* NO overlayer on the Al/Cu-terminated θ-CuAl2(101) surface, surface cell area 1.41 nm²: rev-vdW-DF2 (remark: not checked against measurements; the surface itself rearranges; at best metastable in rev-vdW-DF2) average adsorption energy per adsorbate at a coverage of 2.8 nm⁻² (negative if bound) -3.07 eV, average adsorption energy per adsorbate at a coverage of 7.1 nm⁻² (negative if bound) -2.70 eV, average adsorption energy per adsorbate at a coverage of 8.5 nm⁻² (negative if bound) -2.33 eV
* an adlayer of cod on Rh(100), 1.82 nm² cell, cod: 1,5-cyclooctadiene: rev-vdW-DF2 (remark: not checked against measurements; a forced packing, past saturation) average adsorption energy per adsorbate at a coverage of 4.4 nm⁻² (negative if bound) -0.32 eV, average adsorption energy per adsorbate at a coverage of 5.0 nm⁻² (negative if bound) 0.83 eV
* adlayer of chd on Al/Ru-terminated RuAl(110), 1.01 nm² cell, chd: 1,3-cyclohexadiene: RPBE//rev-vdW-DF2 (remark: not checked against measurements) average adsorption energy per adsorbate at a coverage of 1.0 nm⁻² (negative if bound) -0.72 eV, average adsorption energy per adsorbate at a coverage of 2.0 nm⁻² (negative if bound) -0.59 eV, average adsorption energy per adsorbate at a coverage of 3.0 nm⁻² (negative if bound) 0.03 eV, average adsorption energy per adsorbate at a coverage of 3.9 nm⁻² (negative if bound) 0.49 eV
* adlayer of vtms on Al/Cu-terminated η2-CuAl(001) (axes b < c < a), 1.48 nm² cell, vtms: vinyltrimethylsilane, SiC5H12: rev-vdW-DF2 (remark: not checked against measurements; the surface itself rearranges; a forced packing, past saturation) average adsorption energy per adsorbate at a coverage of 3.4 nm⁻² (negative if bound) -0.78 eV